First-principles data

Task: estimate the HSE06 hybrid DFT result for Hf$_{\mathrm{Mg}}$ in MgZn$_{3}$Se$_{4}$ [P$\bar{4}$3m, No. 215] (chemically ordered alloy).
Answer: minimum Hf–Se interatomic distance in charge state +2 2.53 angstrom, off-center distance of the Hf dopant, charge state +2 0.01 angstrom, minimum Hf–Se interatomic distance in charge state +1 2.58 angstrom and off-center distance of the Hf dopant, charge state +1 0.00 angstrom